First-principles data

NbSe3 (P21/m) was studied in vdW-DF-cx, where its enthalpy of formation equals -0.72 eV/atom.
Within r2SCAN+D3, S3TaTl (Pnma) is found to have an enthalpy of formation of -0.96 eV/atom.